Formula	Symmetry	Case	Theory	Remark	Result	experiment
PdPtSe₄	P2₁/c, no. 14	m/n superlattice, m = 1, n = 1	DFT (PBEsol)	-	formation enthalpy -0.27 eV per atom	-
VMnCr	Cmme	2 + 2 superlattice	PET-OMat-S (machine-learned potential)	-	B0 204 GPa	-
NaCaCl₃	R3c, no. 161	-	hybrid DFT (HSE06)	-	electron effective mass m* 0.42 mₑ	-
Y₂Co₃RuSi₂Ge₂	Pmm2, no. 25	m/n superlattice, m = 1, n = 1	DFT (r2SCAN)	doubtful	V/N 15.6 Å3/atom	-
Pb₄Cd₂Se₃S₃	Pmmn, no. 59	m/n superlattice, m = 2, n = 2	DFT (r2SCAN)	-	hole conductivity effective mass (directional harmonic mean) 0.266 mₑ	-
SiS2	-	sheet, two layers, parallel, S over a deeper S	r2SCAN+D3(BJ)	-	EA 4.98 eV	-
Zr₂Si	I4/mcm, no. 140	-	hybrid DFT (HSE06)	-	computed band gap 0.00 eV	band gap 0 eV (tetragonal, metallic, no gap)
Zr₆GeBi₂	P6̄, no. 174	-	PET-MAD-S 1.6 (machine-learned potential)	-	V/N 23.0 Å3/atom	-